With r2SCAN+rVV10, we obtain for the etch step (*O)2SiF2 + HF(g) + HF(g) → (*O)SiF3 + *OH + HF(g) (HF breaking the Si-O back bond, with a second HF as the proton's relay; once the site has reacted with 1 HF) on (101)-oriented SiO₂ in the alpha-cristobalite phase with 4.9 surface F atoms per nm² (1.63 nm² supercell) a Si-F distance at the transition state (a bond that the reaction forms) of 1.88 Å, a F-H distance at the transition state (a bond that the reaction forms) of 1.22 Å, a O-H distance at the transition state (a bond that the reaction forms) of 1.26 Å, a F-H distance at the transition state (a bond that the reaction breaks, shorter of two) of 1.08 Å, a F-H distance at the transition state (a bond that the reaction breaks, longer of two) of 1.10 Å and a scissile Si–O bond length in the transition structure of 1.78 Å.